Task: estimate the r²SCAN+rVV10 result for the band of the Si-O stretch of OH bonded to Si (mixed with the bend of OH bonded to Si; motion of the slab's own bonds; one mode per cell) at the reacting site before the step O-Hf(OMe)3* → O-HfH(OMe)2* + H2C=O (earlier: Hf(OMe)4 monomer binds at O-H and loses OMe as MeOH) on α-cristobalite SiO₂(101) surface with 4.9 single silanol groups per nm² (1.6 nm² surface cell) (remark: such values missed their lab check in r2SCAN+rVV10).
Answer: harmonic wavenumber 999 cm-1